rhombohedral cobalt trichloride (R-3) by LDA => energy difference ΔE with respect to the C2/m phase 0.39 meV per atom
cubic LaO2 (Fm-3m) by SevenNet-l3i5 (machine-learned potential) => energy difference ΔE with respect to the C2/m phase 236.5 meV per atom
zincblende indium(III) antimonide by LDA (remark: doubtful: it includes the strain energy of another functional's geometry) => energy difference ΔE with respect to the C2/m phase -157.7 meV per atom
WAs2 (Pa-3) by WC (remark: doubtful: it includes the strain energy of another functional's geometry) => energy difference ΔE with respect to the C2/m phase 678.7 meV per atom
tetragonal YO2 (I41/amd) by TPSS (remark: doubtful: it includes the strain energy of another functional's geometry) => energy difference ΔE with respect to the C2/m phase 524.7 meV per atom
cubic PdSi2 (Fm-3m) by LDA (remark: doubtful: it includes the strain energy of another functional's geometry) => energy difference ΔE with respect to the C2/m phase -16.55 meV per atom
SiS2 (Pa-3) by mBEEF (remark: doubtful: it includes the strain energy of another functional's geometry) => energy difference ΔE with respect to the C2/m phase 354.5 meV per atom
cubic AsS2 (Pa-3) by RPA@r2SCAN (remark: doubtful: it includes the strain energy of another functional's geometry) => energy difference ΔE with respect to the C2/m phase 333.4 meV per atom
RuBi2 (Fm-3m) by LDA (VWN) (remark: doubtful: it includes the strain energy of another functional's geometry) => energy difference ΔE with respect to the C2/m phase 84.12 meV per atom
hexagonal cobalt monogermanide (P63/mmc), P63/mmc starting geometry by LDA (remark: doubtful: it includes the strain energy of another functional's geometry) => energy difference ΔE with respect to the C2/m phase 59.98 meV per atom
hexagonal YZnIn (P-6m2) by HSE06 (remark: doubtful: it includes the strain energy of another functional's geometry) => energy difference ΔE with respect to the C2/m phase -7.15 meV per atom
lonsdaleite (carbon) by PBEsol => energy difference ΔE with respect to the C2/m phase -193.0 meV per atom
tetragonal nickel digermanide (I4/mmm) by vdW-DF-cx (remark: doubtful: it includes the strain energy of another functional's geometry) => energy difference ΔE with respect to the C2/m phase 287.7 meV per atom
Cs3RhF6 (Fm-3m) by BLYP (remark: doubtful: it includes the strain energy of another functional's geometry) => energy difference ΔE with respect to the C2/m phase 7.75 meV per atom
RhCu5 (P4/mmm) by TM (remark: doubtful: it includes the strain energy of another functional's geometry) => energy difference ΔE with respect to the C2/m phase 20.18 meV per atom
rhombohedral scandium(III) oxide (R-3c) by MACE-MPA-0+D3(BJ) (machine-learned potential) => energy difference ΔE with respect to the C2/m phase -45.04 meV per atom
Cu2Te (P21/c) by LDA => energy difference ΔE with respect to the C2/m phase 61.05 meV per atom
hexagonal BaZnIn (P63/mmc) by MS-PBEl (remark: doubtful: it includes the strain energy of another functional's geometry) => energy difference ΔE with respect to the C2/m phase 20.77 meV per atom
monoclinic iron sesquisulfide (P21/m) by LDA (remark: doubtful: it includes the strain energy of another functional's geometry) => energy difference ΔE with respect to the C2/m phase -199.5 meV per atom
hexagonal SbSe2 (P63/mmc) by r2SCAN+rVV10 (remark: doubtful: it includes the strain energy of another functional's geometry) => energy difference ΔE with respect to the C2/m phase 259.8 meV per atom
cubic Al3S4 (P-43m) by HISS (remark: doubtful: it includes the strain energy of another functional's geometry) => energy difference ΔE with respect to the C2/m phase 12.91 meV per atom
trigonal TeAsBr (P3m1) by SCAN+rVV10 => energy difference ΔE with respect to the C2/m phase -23.15 meV per atom
NbAs2 (C2/m), started as C2 by HSE06 (remark: doubtful: it includes the strain energy of another functional's geometry) => energy difference ΔE with respect to the C2/m phase -0.07 meV per atom
cubic bismuth monoiodide (F-43m) by r2SCAN (remark: doubtful: it includes the strain energy of another functional's geometry) => energy difference ΔE with respect to the C2/m phase 1009 meV per atom